Calculations on the complex formed by an oxygen self-interstitial and a tin atom occupying a gallium lattice site (O_i–Sn_Ga) in ZnGaInO4 in P2/m (Ga and Zn ordered in rows, charge 0, spin 1/2, about C1 symmetry, nucleus: O with 1 Ga at 1.96 Å and 3 In at 2.14 to 2.32 Å, 2.38 Å from the atom with the most spin) with HSE06 (remark: this charge is never the stable one) yield a ¹⁷O principal hyperfine coupling constant (smallest in magnitude) of -15.3 MHz, an oxygen-17 hyperfine interaction tensor eigenvalue with the middle absolute value of -15.3 MHz, a largest-magnitude principal value of the ¹⁷O hyperfine tensor of -62.5 MHz and a core spin-polarisation contribution to A_iso(¹⁷O) of 13.2 MHz.
With BEEF-vdW on rev-vdW-DF2 geometries, we obtain for an ordered monolayer of the aminosilane C16H34F3NSi (O-H* + R-SiMe2(NMe2) → O-SiMe2R* + HNMe2, R = 12,12,12-trifluorododecyl) on OH-terminated α-quartz SiO2(0001) with 9.7 geminal OH groups per nm² (2.44 molecules/nm², 2 per cell) (remark: not checked against measurements) a reaction energy per molecule relative to the uncoated surface and gas-phase molecules (negative = favorable) of -1.27 eV.